Within PBEsol at r2SCAN's lattice, the (Hᵢ + V_O) complex in ZnO (charge +1, C3v symmetry) (remark: the H fills the vacancy) is found to have an average distance between the defect H and its 3 neighbouring Zn atoms in a supercell of 72 lattice sites sampled at a single k-point of 1.913 Å.